{"formula": "La2Si2O7 glass", "case": "one H2O molecule", "xc": "r²SCAN+rVV10", "remark": "not checked against measurements; a learned potential made the glass; for the intact gas, which may also react with the glass; in some cells what the saddle joins is unconfirmed, or the barrier is only a lower bound for its path, or a lower path may be missing", "barrier to permeation (highest point of the easiest path through the glass, relative to the free gas, median over 5 cells) [eV]": 0.74, "barrier to permeation with zero-point energy (highest point of the easiest path through the glass, relative to the free gas, median over 5 cells) [eV]": 0.83}
{"formula": "GeS2 glass", "case": "one Xe atom", "xc": "r²SCAN+rVV10", "remark": "not checked against measurements; a learned potential made the glass; in some cells the barrier is only a lower bound for its path, or the top is approximate, as no saddle converged", "barrier to permeation (highest point of the easiest path through the glass, relative to the free gas, median over 5 cells) [eV]": 0.90, "barrier to permeation with zero-point energy (highest point of the easiest path through the glass, relative to the free gas, median over 5 cells) [eV]": 0.91, "barrier to diffusion (highest point of the easiest path through the glass, relative to the lowest site, median over 5 cells) [eV]": 1.07, "barrier to diffusion with zero-point energy (highest point of the easiest path through the glass, relative to the lowest site, median over 5 cells) [eV]": 1.07}
{"formula": "GeSe2 glass", "case": "one Ne atom, at one cell's bottleneck, centred 2.06 Å from the nearest atom of the undisturbed glass, closest contact Ne to Se 2.75 Å", "xc": "r²SCAN+rVV10", "remark": "not checked against measurements; a learned potential made the glass; the top is approximate, as no saddle converged", "barrier to permeation (highest point of the easiest path through the glass, relative to the free gas) [eV]": 0.47, "barrier to diffusion (highest point of the easiest path through the glass, relative to the lowest site) [eV]": 0.61, "zero-point correction to the barrier to permeation [eV]": 0.02}
{"formula": "amorphous Al3O3N", "case": "one Ne atom, at one cell's bottleneck, in a ring of 6 Al, 3 N and 3 O atoms, centred 1.12 Å from the nearest atom of the undisturbed glass, closest contact Ne to Al 2.12 Å", "xc": "r²SCAN on r²SCAN+rVV10 geometries", "remark": "not checked against measurements; a learned potential made the glass; bonds of the glass change; the top is approximate, as no saddle converged", "barrier to permeation (highest point of the easiest path through the glass, relative to the free gas) [eV]": 3.62, "barrier to diffusion (highest point of the easiest path through the glass, relative to the lowest site) [eV]": 2.92}
{"formula": "amorphous Zr2Al2O7", "case": "one Ar atom, at one cell's bottleneck, in a ring of 1 Al, 4 Zr and 5 O atoms, centred 1.73 Å from the nearest atom of the undisturbed glass, closest contact Ar to O 2.38 Å", "xc": "r²SCAN on r²SCAN+rVV10 geometries", "remark": "not checked against measurements; a learned potential made the glass; bonds of the glass change; a lower path may be missing", "barrier to permeation (highest point of the easiest path through the glass, relative to the free gas) [eV]": 5.54, "barrier to diffusion (highest point of the easiest path through the glass, relative to the lowest site) [eV]": 3.92}
{"formula": "Na2Si2O5 glass", "case": "one Ar atom, at one cell's bottleneck, in a ring of 2 Na, 4 Si and 6 O atoms, centred 2.14 Å from the nearest atom of the undisturbed glass, closest contact Ar to O 2.58 Å", "xc": "r²SCAN+rVV10", "remark": "not checked against measurements; a learned potential made the glass", "barrier to permeation (highest point of the easiest path through the glass, relative to the free gas) [eV]": 1.65, "barrier to diffusion (highest point of the easiest path through the glass, relative to the lowest site) [eV]": 1.90, "zero-point correction to the barrier to permeation [eV]": 0.03}
{"formula": "MgAl2O4 glass", "case": "one Ne atom", "xc": "PBE0-D3(BJ) on r²SCAN+rVV10 geometries", "remark": "not checked against measurements; a learned potential made the glass", "barrier to permeation (highest point of the easiest path through the glass, relative to the free gas, median over 5 cells) [eV]": 2.55, "barrier to diffusion (highest point of the easiest path through the glass, relative to the lowest site, median over 5 cells) [eV]": 2.12}
{"formula": "amorphous GeSe", "case": "one H2 molecule, at one cell's bottleneck, centred 2.11 Å from the nearest atom of the undisturbed glass, closest contact H to Se 2.54 Å", "xc": "rev-vdW-DF2 on r²SCAN+rVV10 geometries", "remark": "not checked against measurements; a learned potential made the glass", "barrier to permeation (highest point of the easiest path through the glass, relative to the free gas) [eV]": 0.74, "barrier to diffusion (highest point of the easiest path through the glass, relative to the lowest site) [eV]": 0.88}